First-principles data

Ti4VSiSb2 (I4/mcm) was studied in r²SCAN, where its largest sphere-integrated spin magnetic moment equals 1.41 μ_B.
Sb<sub>3</sub>Te<sub>2</sub>Se<sub>2</sub> (C2/m, no. 12) was studied in r²SCAN+rVV10, where its Fermi-level DOS projected onto Sb 5s orbitals (per eV per Sb atom) equals 0.020, its Fermi-level DOS projected onto Sb 5p orbitals (per eV per Sb atom) equals 0.56, its Fermi-level DOS projected onto Te 5s orbitals (per eV per Te atom) equals 0.030, its Fermi-level DOS projected onto Te 5p orbitals (per eV per Te atom) equals 0.21 and its Fermi-level DOS projected onto Se 4p orbitals (per eV per Se atom) equals 0.14.
Ba8SrCa2 (C2/m) was studied in r²SCAN, where its atomic volume equals 61.9 Å³ per atom.
SnNi<sub>2</sub>Y (Fm-3m, no. 225) was studied in r²SCAN, where its intraband plasma frequency equals 3.99 eV, its rms electron group velocity at E<sub>F</sub> equals 3.78 ×10⁵ m/s and its interconnect figure of merit ρλ equals 12.2 ×10⁻¹⁶ Ω m².
PdY<sub>2</sub>Ca (P4/mmm, no. 123) was studied in r²SCAN, where its E<sub>f</sub> equals -0.37 eV/atom.
AgTlRb<sub>2</sub>Cl<sub>4</sub> (Cmcm, no. 63) was studied in r²SCAN+rVV10, where its energy above the convex hull equals 63 meV/atom, its atomization energy per atom equals 3.11 eV/atom, its theoretical density equals 4.10 g/cc and its formation energy per atom including spin-orbit coupling equals -1.533 eV/atom.
Within r²SCAN, Fr3(NH3)4F3 (I-43d) is found to have a calculated band gap of 5.23 eV.
Within r²SCAN + spin-orbit coupling, Cd<sub>3</sub>Na<sub>4</sub>Se<sub>5</sub> (Pnma, no. 62) is found to have an energy separation of the spin-split valence bands of 0.00 meV, a spin-splitting parameter α of the valence band of 0.00 eV Å, a conduction-band spin splitting Δ<sub>c</sub> of 0.00 meV and a conduction band spin splitting parameter α<sub>c</sub> of 0.00 eV Å.
Within r²SCAN+rVV10, La3AuSiSe7 (P63) is found to have a CBM effective mass of 0.91 m0.
Within r²SCAN, InMg<sub>2</sub>BiO<sub>6</sub> (R3, no. 146) is found to have an In 5p electron count per atom (filled states) of 0.7, an In 5p-band center vs. VBM (occupied states) of -2.73 eV, an O 2p electron count per atom (filled states) of 5.1 and an O 2p-band center vs. VBM (occupied states) of -1.64 eV.
Co<sub>8</sub>V<sub>5</sub> (R-3m, no. 166) was studied in r²SCAN, where its smallest cobalt–cobalt separation d<sub>min</sub> equals 2.26 angstrom, its first-neighbor distance r(V–Co) equals 2.35 angstrom and its smallest vanadium–vanadium separation d<sub>min</sub> equals 2.47 angstrom.
Within r²SCAN, Al<sub>4</sub>CuNiSr<sub>2</sub> (Amm2, no. 38) is found to have an elastic tensor component C<sub>11</sub> of 122 GPa, an elastic tensor component C<sub>12</sub> of 33.7 GPa, an elastic tensor component C<sub>13</sub> of 27.3 GPa, an elastic tensor component C<sub>22</sub> of 140 GPa, an elastic tensor component C<sub>23</sub> of 28.3 GPa and an elastic tensor component C<sub>33</sub> of 81.5 GPa.
Within HSE06, Cs4Cu6S5 (P31m) is found to have a calculated direct band gap of 3.15 eV and a calculated band gap in the presence of spin-orbit coupling of 2.93 eV.
NbIrP (P-62m) was studied in r²SCAN, where its mean ε2 over 800–2500 nm (interband only, no Drude term) equals 37.
Within r²SCAN, Sn<sub>3</sub>InY<sub>2</sub> (Cmmm, no. 65) is found to have a Sn 5s electron count per atom (filled states) of 1.4, an occupied Sn 5s band center relative to the Fermi level of -7.28 eV, a Sn 5p electron count per atom (filled states) of 2.7 and an occupied Sn 5p band center relative to the Fermi level of -2.67 eV.
Within r²SCAN, PdZr<sub>2</sub>Ge<sub>2</sub> (C2/m, no. 12) is found to have a mean ε2 over 800–2500 nm (interband only, no Drude term) of 29.
ScMgPt2 (P4/mmm) was studied in r²SCAN, where its Sc 3d electron count per atom (filled states) equals 1.9, its occupied Sc 3d band center relative to the Fermi level equals -3.23 eV, its Pt 5d electron count per atom (filled states) equals 9.2 and its occupied Pt 5d band center relative to the Fermi level equals -3.76 eV.
Within r²SCAN, NiZrP<sub>2</sub> (P4/nmm, no. 129) is found to have an electronic density of states at the Fermi level N(E<sub>F</sub>) of 0.25 per eV per atom.
GaZn<sub>5</sub> (Cmmm, no. 65) was studied in r²SCAN, where its ε<sub>2</sub>^inter(0.5 eV) equals 132, its ε<sub>2</sub>^inter(0.75 eV) equals 54, its ε<sub>2</sub>^inter(1 eV) equals 20, its ε<sub>2</sub>^inter(1.25 eV) equals 11, its ε<sub>2</sub>^inter(1.5 eV) equals 6.9 and its ε<sub>2</sub>^inter(2 eV) equals 6.3.
Within r²SCAN, ZrCuNaSeS<sub>2</sub> (Cmcm, no. 63) is found to have a CBM effective mass of 0.84 m0.
Within r²SCAN+rVV10, InBaAs (P4/nmm, no. 129) is found to have an atomic volume of 34.5 Å³ per atom.
Pt<sub>5</sub>Pd<sub>6</sub>Fe (Immm, no. 71) was studied in r²SCAN, where its E<sub>f</sub> equals -0.10 eV/atom.
Within r²SCAN, Sc<sub>2</sub>Cs<sub>2</sub>Sb<sub>2</sub>O<sub>7</sub> (P-3m1, no. 164) is found to have an energy above the convex hull of 61 meV/atom, an atomization energy per atom of 5.07 eV/atom, a theoretical density of 4.00 g/cc and a formation energy per atom including spin-orbit coupling of -2.424 eV/atom.
Pt<sub>9</sub>NiSc<sub>2</sub> (P4/mmm, no. 123) was studied in r²SCAN, where its electronic density of states N(E<sub>F</sub>) with SO coupling equals 0.87 per eV per atom and its cohesive energy per atom with spin-orbit coupling (SOC) equals 5.64 eV/atom.
Within r²SCAN shifted to the HSE06 gap, PbBiO<sub>5</sub>P (P-1, no. 2) is found to have a long-wavelength refractive index of 2.00, a high-frequency dielectric constant ε<sub>∞</sub> of 4.02, a RI at 589 nm of 2.05, a long-wavelength refractive-index anisotropy of 0.052, a birefringence Δn at 589 nm of 0.058 and an Abbe number of 29.
Within r²SCAN, In<sub>3</sub>Au<sub>4</sub>Sb (Pmm2, no. 25) is found to have a C<sub>abs</sub>/V of a small sphere in water (400–700 nm) of 9.5 μm²/μm³ and a C<sub>abs</sub>/V of a small sphere in water (700–1350 nm) of 2.0 μm²/μm³.
Zn<sub>4</sub>PtSc (Pmma, no. 51) was studied in r²SCAN, where its electronic density of states N(E<sub>F</sub>) with SO coupling equals 0.40 per eV per atom and its cohesive energy per atom with spin-orbit coupling (SOC) equals 2.96 eV/atom.
TiAs<sub>2</sub> (Pnma, no. 62) was studied in r²SCAN, where its ħω_p (intraband, unscreened) equals 1.89 eV, its lowest principal unscreened plasma frequency equals 1.35 eV, its energy of the lowest plasmon mode equals 19.78 eV, its solar absorptance α<sub>s</sub> (opaque) equals 45 %, its luminous transmittance T<sub>lum</sub> for a 10 nm thin film equals 14 % and its spectral width of the hyperbolic regime equals 0.00 eV.
Within r²SCAN+rVV10, Tl<sub>3</sub>SeI (P6<sub>3</sub>/mmc, no. 194) is found to have an E<sub>f</sub> of -0.52 eV/atom.
BaAgRb<sub>2</sub>Cl<sub>5</sub> (Cmc2<sub>1</sub>, no. 36) was studied in r²SCAN+rVV10, where its atomic volume equals 30.6 Å³ per atom.
UCdNa<sub>4</sub>O<sub>6</sub> (C2/m, no. 12) was studied in r²SCAN, where its EFG V<sub>zz</sub> (Cd) equals 15.2 ×10²¹ V/m², its Cd quadrupolar asymmetry parameter η<sub>Q</sub> equals 0.36, its EFG V<sub>zz</sub> (U) equals 8.55 ×10²¹ V/m² and its U quadrupolar asymmetry parameter η<sub>Q</sub> equals 0.99.
BaYAuSe2S (Cmcm) was studied in r²SCAN+rVV10 shifted to the HSE06 gap, where its index of refraction for a-polarized light (589 nm) equals 2.94, its refractive index along the b axis at 589 nm equals 2.85 and its refractive index along the c axis at 589 nm equals 2.91.